scalar-relativistic r2SCAN run on an isolated pair of neutral F and Zn atoms, lowest electronic state found, relative to the separate atoms (remark: not checked against measurements) finished: interaction energy at a separation of 0.15 Å = 9157.7 eV, interaction energy at a separation of 0.2 Å = 5202.6 eV, interaction energy at a separation of 0.25 Å = 3276.5 eV, interaction energy at a separation of 0.3 Å = 2211.3 eV, interaction energy at a separation of 0.35 Å = 1491.4 eV, interaction energy at a separation of 0.4 Å = 1022.3 eV
transition-state theory on rev-vdW-DF2//r2SCAN+rVV10 run on clean Si(001)-(2×1) with its surface layer replaced by Ge, reaction Sn (second layer) + Ge (top layer) → Sn (top layer) + Ge (second layer) (direct exchange between the top two layers; the two bonded atoms swap places directly, with no adatom or vacancy to help), surface cell area 2.36 nm² (remark: not checked against measurements; a bare dimer is flat rather than buckled in some state; its electronic state is in doubt) finished: lg(k/s⁻¹) at 400 °C = 6.6, lg(k/s⁻¹) at 600 °C = 8.2, lg(k/s⁻¹) at 800 °C = 9.1, lg(k/s⁻¹) at 1000 °C = 9.8
HSE06 on r2SCAN geometries run on amorphous In-Ga oxide (In:Ga = 1:1), O atom (bonded to 2 In and 2 Ga; 2.78 Å from the defect) at an O vacancy holding one H (charge +1; as H on metal; the missing O was bonded to 3 In and 1 Ga; nearest metals Ga at 1.8 Å, In at 2.3 Å, In at 2.4 Å, Ga at 3.2 Å and In at 3.3 Å) (remark: such values missed their lab check; a learned potential made the glass; the sign means little, as η is near 1) finished: NQCC C_Q for ¹⁷O = -2.43 MHz
r2SCAN+rVV10 with PBEsol's Born charges and ε∞ run on rutile TiO2 with 2 Ti replaced by Ga and 1 oxygen vacancy in a supercell of 8 formula units, most stable structure found, P1 symmetry, monodomain (101) film epitaxially constrained to IrO2, axes referred to ideal rutile, evaluated at fixed strain and 0 K (remark: this method missed its lab check; for one orientation of the dopants; undoped rutile TiO2 comes out much too soft) finished: mean zero-frequency dielectric permittivity ε(0) = 76.8, static εr perpendicular to the film surface = 74.6, εs along a = 101, static dielectric tensor component εbb = 76.8, static permittivity parallel to the c axis = 52.5
r2SCAN+rVV10 run on isolated slab with 6 metal-atom layers built from bulk antipolar Pbca HfO2 in the (100) orientation, indexing cell 10.0 × 5.2 × 5.0 Å, biaxial strain: -1.5%, adsorbates: none (remark: the same calculation in HSE06 missed its lab check; the k-mesh can miss a band edge) finished: ionisation energy from the bulk band edge (face with the higher vacuum level) = 8.19 eV, ionisation energy from the bulk band edge (face with the lower vacuum level) = 7.85 eV
rev-vdW-DF2 + harmonic transition-state theory run on outward migration of hydrogen at Rh(110), 1.6 H atoms per nm², from the lowest-energy site 2.15–4.3 Å below the surface to the lowest-energy site up to 2.15 Å below it, without tunneling finished: log10 of the rate coefficient in 1/s at 200 °C = 8.1, log10 of the rate coefficient in 1/s at 300 °C = 8.9, log10 of the rate coefficient in 1/s at 400 °C = 9.5
hybrid DFT (HSE06) run on indium(III) arsenide (InAs), interstitial B atom (B_i) finished: shortest B–As bond length, q = +3 = 2.04 angstrom, shortest B–As bond length, q = +1 = 1.84 angstrom
DFT (r2SCAN) run on non-crystalline In–Ga–Zn oxide with [In]:[Ga]:[Zn] = 10:1:1, In atom (bonded to 6 O; to 5 O without the defect; 2.13 Å from the defect) at an O vacancy (charge +2; the missing O was bonded to 2 In and 1 Zn; nearest metals In at 2.1 Å, Zn at 2.2 Å, In at 2.6 Å, In at 3.3 Å and In at 3.4 Å) (remark: such values missed their lab check, which had only other elements; a learned potential made the glass) finished: ¹¹⁵In NQCC (C_Q) = -214 MHz, asymmetry parameter η of the electric field gradient tensor = 0.48